Formula & Symmetry & Case & measured & Method & Remark & γ$_{surf}$ [J m⁻²] \\
\hline
hexagonal CdTe & P6$_3$mc & (11$\bar{2}$0) slab, 9.2 Å thick & - & revPBE+D3(BJ) & doubtful: it includes the strain energy of another functional's geometry & 0.40 \\
rock salt LiF & - & (110) slab, 9.9 Å thick & LiF (Fm-3m): surface energy = 0.34 J/m² (single crystal) & GGA-PBE & doubtful: it includes the strain energy of another functional's geometry & 0.75 \\
Na2S & Pnma & (010) surface, 6.5 Å film & - & PET-OMAD-S (machine-learned potential) & - & 0.48 \\
zinc-blende AlAs & F-43m & (110) surface, 16.1 Å film & - & WC & doubtful: it includes the strain energy of another functional's geometry & 0.81 \\
Ca2NH & P-3m1 & (10-10) surface, 12.0 Å film & - & LDA & doubtful: it includes the strain energy of another functional's geometry & 0.96 \\
PtCuSn$_2$ & Pnnm & (010) slab, 7.1 Å thick & - & MACE-MPA-0 (machine-learned potential) & - & 0.70 \\
CoCu2Ti & P4mm & (110) surface, 4.3 Å film & - & r²SCAN & doubtful: it includes the strain energy of another functional's geometry & 1.73 \\
3C-Ag & - & (111) slab, 21.5 Å thick & Ag (Fm-3m): mean surface energy = 1.14 J/m² & LDA & doubtful: it includes the strain energy of another functional's geometry & 1.08 \\